| compound | case | method | remark | result |
|---|---|---|---|---|
| interstitial H in a non-crystalline In-Ga-Zn mixed oxide (In:Ga:Zn = 1:3:2 by moles of metal) | 168-atom supercell, sample 6 | HISS + transition-state theory with r2SCAN prefactors | a learned potential made the glass; the activation energy is too high, to judge by measurements | log10 of the defect diffusion coefficient in cm²/s for charge state +1 at 100 °C -16.5; log10 of the defect diffusion coefficient in cm²/s for charge state +1 at 200 °C -13.1; log10 of the defect diffusion coefficient in cm²/s for charge state +1 at 300 °C -11.0; log10 of the defect diffusion coefficient in cm²/s for charge state +1 at 400 °C -9.6 |
| zinc-blende Ge₀.₅Si₀.₅ | point defect O_Ge, ordered structural model, charge-neutral, oxygen displaced from the lattice site on relaxation, like an interstitial with an adjacent vacancy | HSE06 (partly with r2SCAN force constants) + T-matrix and Boltzmann transport | the same calculation in r2SCAN missed its lab check; from a small supercell, whose images affect the defect strongly; the real, disordered material conducts heat much less well | lattice heat conductivity for 1 × 10¹⁷ defects per cubic centimetre at 300 K 132 W/m·K; lattice component of the thermal conductivity at 300 K with 1 × 10¹⁸ defects per cm³ 122 W/m·K; phonon thermal conductivity at 300 K and a defect density of 1 × 10¹⁹ cm⁻³ 83.9 W/m·K; lattice heat conductivity for 1 × 10²⁰ defects per cubic centimetre at 300 K 34.2 W/m·K; κL at 300 K with 1 × 10²¹ defects/cm³ 11.5 W/m·K |